First-principles data

Crystal; Symmetry; Theory; Bulk modulus calculated with the HSE06 hybrid functional [GPa]; G_HSE06 [GPa]; HSE06 Young's modulus [GPa]
Ba3Ir4Ga4; No. 217; hybrid DFT (HSE06); 96; 37; 97.6